Crystal; Space group; Case; Method; Remark; Total magnetization of the cell [μB]; Maximum spin magnetic moment on a single atom [μB]
ScCuSTe; Pmm2; Zr replacing Sc, 1 out of 8; DFT (PBEsol); doubtful: the moment doesn't fit the electron count, so bands are partly filled on this k-mesh; 0.586; 0.102
Mg3CdZn2O6; P3m1; N replacing O (site 2 of 6), doped with 4.17% nitrogen; DFT (PBE); -; 0.995; 0.369
Ba3SnTi2O9; Cmm2; neutral vacant Ba site (site 2 of 2), periodic cell with 30 atoms; DFT (PBEsol); doubtful; 0.315; 0.045
Zr4S2Se3Te3; P3m1; I replacing Te (site 3 of 3), 1 out of 9; DFT-LDA; doubtful: the moment doesn't fit the electron count, so bands are partly filled on this k-mesh; 0.616; 0.075
Ge5Si; Cm; neutral Ge vacancy (next to 2 Ge and 2 Si), 30-atom cell; DFT (PBE); doubtful; 0.370; 0.056
In2GaAl3N6; Cm; neutral Al self-interstitial, periodic cell with 36 atoms; DFT (PBE); doubtful; 0.000; 0.000
K2TaNbO6; Fm-3m; neutral vacant Ta site, periodic cell with 40 atoms; RPBE; doubtful: the moment doesn't fit the electron count, so bands are partly filled on this k-mesh; 4.546; 0.484
ScAl5N6; R3; neutral vacant N site (site 2 of 4), periodic cell with 24 atoms; r2SCAN meta-GGA; -; 0.999; 0.297